Formula & Space group & System & Method & Remark & Result \\
\hline
SnGeGaSb3Te8 & Pm & -2.4% uniaxial strain along [010] & PBE+D3(BJ) & doubtful & E(ε) − E(0) 2.504 meV per atom \\
Cs2ZnS2 & Ibam & +4.5% biaxial strain in the (001) plane & PBE+D3(BJ) & - & E(ε) − E(0) 15.13 meV per atom; average in-plane normal stress (+ tensile, − compressive) 1.460 GPa \\
Ti2Se3S & - & sheet, +4.5% biaxial strain in its plane & DFT (PBE) & - & E(ε) − E(0) 39.55 meV per atom; average in-plane stress (tensile positive) 3.727 N/m \\
V6AlSb & Pm-3 & +3% biaxial strain in the (111) plane & PET-OMat-S (machine-learned potential) & - & E(ε) − E(0) 11.21 meV per atom; average in-plane normal stress (+ tensile, − compressive) 4.747 GPa \\